crystal  case  method  remark  initial-state Zn 1s binding-energy shift (relative to its element's mean in the defect-free film) [eV]  initial-state Zn 1s binding-energy shift (relative to the same atom without the defect) [eV]
a-InGaZnO₄ (cooling rate 270 K/ps)  Zn atom (bonded to 3 O; 3.46 Å from the defect) at interstitial H (charge -1; as H on metal; nearest metals In at 1.7 Å, Zn at 3.0 Å, Ga at 3.2 Å, Zn at 3.4 Å and Zn at 3.5 Å)  r2SCAN meta-GGA  not checked against measurements; a learned potential made the glass; usually not the lowest form at this charge; without the cell's charged background, about 0.2 eV higher per unit of positive charge; with the core hole its sign may differ  0.64  -0.17